| formula | symmetry | case | theory | remark | result |
|---|---|---|---|---|---|
| Ti(OH)₄(H₂O)₂ + C₂H₆O₂ = Ti(C₂H₅O₂)(OH)₃ + 3 H₂O (aqueous) | - | ligand, in any protonation state: ethylene glycol | ωB97M-V/SMD//B3LYP-D4 with 12 explicit outer waters plus a DLPNO-CCSD(T) correction found without them | not checked against measurements, and ωB97M-V/SMD's mean absolute error on binding constants is 1.8 log units | log10 of the equilibrium constant at 25 °C 3.9 |
| pristine TiN(100) | - | reaction ZrCl4 → ZrCl3* + Cl* at a full inhibitor layer of butanethiol (bound by BuSH → C4H9S* + ½ H2; 5.6 per nm²), surface cell area 1.78 nm², p = 10 Pa | transition-state theory on optB88-vdW//r2SCAN+rVV10 | not checked against measurements; from a constrained structure, not a true saddle; other bonds change too; the inhibitors move aside, over an unknown barrier; the reference layer relaxed to a lower form; the top may be a constrained point on the way into the layer; with estimated vibrations | log10 of the net rate per site in s⁻¹, ignoring competing reactions (150 °C) -32.3; log10 of the net rate per site in s⁻¹, ignoring competing reactions (250 °C) -26.1; log10 of the net rate per site in s⁻¹, ignoring competing reactions (350 °C) -21.9 |
| gaseous AlH | - | name: aluminium monohydride | ωB97M-V//ωB97X-D3(BJ) | - | Al 3s share of the orbital emptied by vertical ionization 35 %; Al 3p share of the orbital emptied by vertical ionization 34 %; H 1s share of the orbital emptied by vertical ionization 26 %; share of the orbital emptied by vertical ionization that lies outside the free atoms' occupied shells 4 %; root-mean-square radius of the orbital emptied by vertical ionization 1.8 Å |
| non-crystalline In–Ga–Zn oxide with [In]:[Ga]:[Zn] = 1:1:4 | - | nearest metal to an H on metal at interstitial H (charge -1) | r²SCAN | such values missed their lab check; a learned potential made the glass; some sites include a lasting rearrangement of the glass; most sites probably have a lower form | size of the quadrupole coupling C_Q of ⁶⁷Zn (mean over 10 sites where that is Zn) 20.7 MHz; size of the quadrupole coupling C_Q of ⁶⁷Zn (lowest of 10 sites where that is Zn) 9.2 MHz; size of the quadrupole coupling C_Q of ⁶⁷Zn (highest of 10 sites where that is Zn) 36.1 MHz; scatter (1σ) of the size of the quadrupole coupling C_Q of ⁶⁷Zn (over 10 sites where that is Zn) 8.5 MHz; size of the quadrupole coupling C_Q of ⁷¹Ga (mean over 4 sites where that is Ga) 23.8 MHz; size of the quadrupole coupling C_Q of ⁷¹Ga (lowest of 4 sites where that is Ga) 20.5 MHz |
| wurtzite AlN(0001) capacitor with short-circuited Al(110) electrodes | - | ferroelectric: 8 cation layers, single domain, electrodes: FCC Al strained to the ferroelectric, interfaces: abrupt | LDA on r2SCAN+rVV10 geometries | the same calculation in HSE06 missed its lab check | electron barrier (interface that the polarization points away from) 2.05 eV; electron barrier (interface that the polarization points toward) 2.09 eV; hole barrier (interface that the polarization points away from) 2.27 eV; hole barrier (interface that the polarization points toward) 2.23 eV |
| gas-phase dissociative ionization e⁻ + Hf(NMe2)3(NEtMe) → Hf(NMe2)3 + NEtMe⁺ (rearranged) + 2 e⁻ | - | - | r2SCAN-D4//ωB97X-D3(BJ) | not checked against measurements | thermochemical threshold energy at 0 K 9.21 eV |
| wurtzite-structure Ga₀.₇₅Sc₀.₂₅N with 16.7% of its cation sites occupied by Gd | - | fully relaxed Ga₂₈Sc₁₂Gd₈N₄₈ supercell, one special quasi-random structure | HSE06 | the same calculation in r2SCAN+rVV10 missed its lab check | optical permittivity perpendicular to c 5.62; optical permittivity along c 5.74 |
| a-InGaZnO₄ (cooling rate 270 K/ps) | - | O atom (bonded to 1 In and 2 Ga; 2.62 Å from the defect) at interstitial H (charge -1; as H on metal; nearest metals Ga at 1.6 Å, Zn at 2.5 Å, Zn at 2.8 Å, Ga at 3.1 Å and Ga at 3.2 Å) | r²SCAN | such values missed their lab check; a learned potential made the glass; usually not the lowest form at this charge; the sign means little, as η is near 1 | quadrupole coupling C_Q of ¹⁷O 5.98 MHz; field-gradient asymmetry η 0.94 |
| fluorite-type CoSi2 | Fm-3m | Ag migration by the vacancy mechanism, path: the lowest for long-range travel, on Co's site, paired with a vacancy of Co | r²SCAN | not checked against measurements | lowest principal value of the saddle's elastic dipole less the ground state's orientation average (positive if it expands the crystal) 3.1 eV; middle principal value of the saddle's elastic dipole less the ground state's orientation average (positive if it expands the crystal) 5.6 eV; highest principal value of the saddle's elastic dipole less the ground state's orientation average (positive if it expands the crystal) 9.4 eV |
| hydroxylated m-ZrO₂(1̄11), bridging OH coverage 4.5 nm⁻² | - | Hf(NO3)4 adsorbed, lateral cell area: 1.33 nm² | optB88-vdW//r2SCAN+rVV10 | not checked against measurements; includes a rearrangement of the surface; the adsorbed molecule has a nearly broken bond | molecular adsorption energy (negative if bound) -3.48 eV |
| hexagonal BN | - | Sc replacing B (Sc_B) | G₀W₀@r2SCAN + r2SCAN+rVV10 relaxation energies | less sure for a partly filled d or f shell; may be too deep; the host's gap may be too narrow; not converged with the cell's size; not checked against measurements | transition level above valence band (0/-1) 5.59 eV |
| chlorinated monoclinic HfO2(-111), with 9.2 Cl per nm² | - | reaction Hf* + Cl* + H(Me2amd)(g) → Hf(Me2amd)* + HCl(g) (Me2amd = N,N'-dimethylacetamidinate) at a top Hf atom (originally bonded to 4 O and 3 Cl), 1.31 nm² cell | ωB97M-V//r2SCAN+rVV10 | not checked against measurements; includes the strain of a crowded layer; may include a rearrangement of the surface | reaction energy of the ligand's uptake -0.84 eV |
| reaction Ta(N(CH3)2)4(NH2)* → Ta(N(CH3)2)4(NH)* + H* on N-terminated ε-TaN(10-11) | - | - | rev-vdW-DF2 | - | N-H distance in the transition state (breaking bond) 1.34 Å; magnitude of the transition state's imaginary frequency (rigid slab) 1546 cm-1; net Bader charge on the adsorbate in the transition state -0.31 e; zero-point correction to the forward barrier -0.13 eV |
| 2H-AlN | - | Ca replacing Al (Ca_Al) | DD-RSH-CAM | - | distance from the Ca atom to its nearest neighbour, N (charge -1) 2.18 Å; displacement of the Ca atom from the lattice site (charge -1) 0.05 Å |
| 0.463 at.% Bi-substituted Ge (Fd-3m, impurity density 2.0×10²⁰ cm⁻³) | - | periodic doping, neutral charge state, lattice vectors held at pristine r2SCAN values, -43m symmetry at the dopant | r²SCAN | not checked against measurements | mean nearest-neighbor distance of Bi 2.699 Å; displacement of Bi from the lattice site 0.00 Å; mean nearest-neighbor distance of the replaced atom in the undoped host 2.458 Å |
| non-crystalline In–Ga–Zn oxide with [In]:[Ga]:[Zn] = 10:1:1 | - | O atom (bonded to 3 In and 1 Ga; 3.38 Å from the defect) at interstitial H (charge -1; as a hydroxyl; nearest metals In at 2.6 Å, Ga at 2.7 Å, In at 2.7 Å, In at 3.1 Å and Zn at 3.2 Å) | HSE06 on r2SCAN geometries | such values missed their lab check; a learned potential made the glass; metals trap two of the electrons, and in HSE06 such forms are almost never as stable as charge +1; includes a lasting rearrangement of the glass; the sign means little, as η is near 1 | quadrupole coupling C_Q of ¹⁷O -2.27 MHz |
| Br-adsorbed RuAl(110) (θ = 16.0 Br/nm², initially adsorbate-free surface) | - | reaction HBr(g) → Br(surface) + 1/2 H2(g), lateral cell area of 1.00 nm² | rev-vdW-DF2//r2SCAN+rVV10 | r2SCAN+rVV10 missed its lab check; a rebuilt layer, which a real surface needn't reach; r2SCAN+rVV10's magnetism here may be an artefact | mean reaction energy (from zero up to this coverage) -0.88 eV |
| ZnCl₂* → ZnCl* + Cl* on Ni(111) | - | - | harmonic transition-state theory on RPBE//rev-vdW-DF2 | - | log10 of the forward rate constant in s⁻¹ (200 °C) 11.3; log10 of the forward rate constant in s⁻¹ (300 °C) 11.5; log10 of the forward rate constant in s⁻¹ (400 °C) 11.6; log10 of the backward rate constant in s⁻¹ (300 °C, per site at unit coverages) 5.7; log10 of the reaction probability per collision from the gas (300 °C) -0.1 |
| Ru (0001), bare | - | tricarbonyl(2,3-dimethylbutadiene)ruthenium adsorbed on a full inhibitor layer of ethanol (bound by EtOH → C2H5O* + ½ H2; 5.7 per nm²), less one molecule per cell,, surface cell area 1.57 nm², p = 10 Pa | transition-state theory on rev-vdW-DF2//r2SCAN+rVV10 | not checked against measurements; it binds more strongly between the inhibitors; with estimated vibrations | log10 of the equilibrium fractional coverage by the intact molecule, ignoring reactions (250 °C) -12.2 |
| one Cr atom on a free-standing 1H-WSe₂ sheet with a WSe3 vacancy complex cut from the top side, three Se neighbours of the missing W being absent | - | - | rev-vdW-DF2 on r2SCAN+rVV10 geometries | the same calculation in r2SCAN+rVV10 missed its lab check | binding energy (at its deepest site, against the free atom, positive if bound) 4.55 eV; energy relative to the free atom (at the transition state for passing through) -4.35 eV; energy relative to an adatom on the pristine sheet (at its deepest site) -3.66 eV; energy relative to an adatom on the pristine sheet (at the transition state for passing through) -3.46 eV |
| alpha-Al₂O₃ | R3̄c | Ba replacing Al (Ba_Al), q = -1, Ba displaced from the lattice site, without electron-phonon scattering, isotropic average | HSE06 (partly with r2SCAN force constants) + T-matrix and Boltzmann transport | the same calculation in r2SCAN missed its lab check on dopants that give free carriers; the defect's scattering is probably a little low | threshold defect concentration (lowering the lattice thermal conductivity at 300 K by 10%) 1.5e+19 cm⁻³; threshold defect concentration (lowering the lattice thermal conductivity at 300 K by 50%) 2.5e+20 cm⁻³ |
| In(NMe2)3 adsorbed on hydroxylated wurtzite ZnO(10-10), with 3.0 terminal OH, 3.0 bridging OH and 3.0 H2O per nm² | - | molecular adsorption, coverage 0.75 nm⁻² | ωB97M-V//r2SCAN+rVV10 | not checked against measurements; counts from the monomer, though the vapour can be largely dimers; at best metastable, as a reacted form is lower in r2SCAN+rVV10; a bond of the surface opens | adsorption energy (negative if bound) -1.74 eV |
| the gas-phase dissociative electron attachment e⁻ + AlMe2(OMe) → AlMe2 + OCH3⁻ | - | - | B2GP-PLYP-D3(BJ)//ωB97X-D3(BJ) | not checked against measurements | thermochemical threshold energy at 0 K 3.51 eV |
| RhAl | Pm3̄m | randomly placed Ru atoms on Rh sites, 11.8 defects per 100 lattice sites, i.e. 24% of the Rh sublattice | PBEsol | - | shortest distance from Ru to the nearest Ru 2.98 Å; shortest distance from Ru to the nearest Rh 2.95 Å; shortest distance from Ru to the nearest Al 2.52 Å; shortest distance from Rh to the nearest Rh 2.93 Å; shortest distance from Rh to the nearest Al 2.53 Å; shortest distance from Al to the nearest Al 2.86 Å |
| methylated amorphous SiO₂ with 2.8 × 10¹⁴ Si-CH₃/cm² and 1.4 × 10¹⁴ OH/cm² (SiOCH model) | - | reaction [C4H12NSi]* + Ru(tmm)(CO)3 → [C4H12NSi]Ru(tmm)(CO)2* + CO (Ru(tmm)(CO)3 = tricarbonyl(trimethylenemethane)ruthenium) at a full inhibitor layer of bis(dimethylamino)dimethylsilane (bound by SiMe2(NMe2)2 + H* → SiC4H12N* + C2H7N; 0.7 per nm²), lateral cell area: 1.45 nm² | optB88-vdW//r2SCAN+rVV10 | not checked against measurements; one patch of a glass that a learned potential made; the slab may have a lower form | reaction energy (from the separated reactants to the adsorbed products) 0.41 eV; reaction energy (from the separated reactants to the separated products) 0.66 eV |
| non-crystalline In–Ga–Zn oxide with [In]:[Ga]:[Zn] = 1:1:2 | - | O atom (bonded to 1 In and 3 Zn; 2.40 Å from the defect) at interstitial H (charge -1; as a hydroxyl; nearest metals Zn at 2.3 Å, Zn at 2.5 Å, Zn at 2.6 Å, In at 2.9 Å and Zn at 2.9 Å) | r²SCAN | such values missed their lab check; a learned potential made the glass; it may ionize in a larger cell; metals trap two of the electrons, and in HSE06 such forms are almost never as stable as charge +1; includes a lasting rearrangement of the glass | quadrupole coupling C_Q of ¹⁷O 1.50 MHz; field-gradient asymmetry η 0.80 |
| gas-phase dissociative ionization e⁻ + GeMe3(SiCl3) → GeMe3 + SiCl3⁺ + 2 e⁻ | - | - | B2GP-PLYP-D3(BJ)//ωB97X-D3(BJ) | not checked against measurements | thermochemical threshold energy at 0 K 11.23 eV |
| diamond cubic Si | - | substitutional Co impurity (Co_Si), overall spin moment 2 μB when the defect charge is -1, 3 μB when it is -2 | HSE06 | such values missed their lab check | emission width at 0 K (hole capture at charge -2) 0.11 eV |
| amorphous In-Ga-Zn oxide (In:Ga:Zn = 3:1:1) | - | Ga atom (neighbours O at 1.86, 1.90, 1.97 and 2.03 Å; H at 1.67 Å; nearest metal Zn at 2.94 Å; 1.67 Å from the defect) at an O vacancy holding two H (charge +2; as one H on metal and a hydroxyl; the missing O was bonded to 3 In and 1 Ga; nearest metals Ga at 1.7 Å, In at 2.3 Å, In at 2.6 Å, In at 2.9 Å and In at 3.3 Å) | r²SCAN | not checked against measurements; a learned potential made the glass; without the cell's charged background, about 0.2 eV higher per unit of positive charge; with the core hole its sign may differ | initial-state Ga 1s binding-energy shift (relative to its element's mean in the defect-free film) 0.34 eV; initial-state Ga 1s binding-energy shift (relative to the same atom without the defect) 0.27 eV |
| bixbyite In₂O₃ | Ia3̄ | interstitial O neighboring an interstitial H atom (Oᵢ–Hᵢ), charge -1, atom: O with 4 In at 2.03 to 2.53 Å and 1 O at 2.44 Å, 2.4 Å from the defect | PBEsol ΔSCF on r2SCAN geometries | such values missed their lab check | core-level O 1s binding-energy shift (relative to the perfect crystal) -1.00 eV |
| hydrogen-modified NiSi(010) (initially bare, 3.5 adsorbed H/nm², Pnma indexing with b as the smallest lattice constant) | - | lateral cell area of 1.13 nm² | r2SCAN+rVV10 | the starting surface has a lower form | mean Bader charge before the modification (surface Si bonded to 1 H of the added atoms) 0.28 e; mean Bader charge after the modification (surface Si bonded to 1 H of the added atoms) 0.88 e; mean length of the intact back bonds to Ni, Si before the modification (surface Si bonded to 1 H of the added atoms) 2.349 Å; mean length of the intact back bonds to Ni, Si after the modification (surface Si bonded to 1 H of the added atoms) 2.407 Å |
| OCHC(O)O* → OC(O)CO* + H* on Cu(111) | - | - | r2SCAN+rVV10//rev-vdW-DF2 | the same calculation in rev-vdW-DF2 missed its lab check | activation barrier from the adsorbed reactant 1.04 eV |